Calculated properties

In2SbBi in I-42d by MACE-MPA-0 (machine-learned potential) → min. optical phonon freq. at Γ (imag. as negative) 35.03 cm-1